Formula; Symmetry; Case; Functional; Remark; κ_lat(200 K) [W/(m K)]; κ_lat(400 K) [W/(m K)]; κ_lat(600 K) [W/(m K)]
ZnInGaO4; R3m; Na on Zn's site, ordered model, charge -1, no free-carrier scattering, 1e20 defects/cm³, averaged over directions; PBEsol (partly with r2SCAN force constants) + T-matrix and Boltzmann transport; "the same calculation in r2SCAN missed its lab check on dopants that give free carriers; the defect's scattering is probably a little low; the change in the bonds probably reaches beyond the atoms calculated; the real, disordered material conducts heat much less well"; 35.8; 15.3; 9.63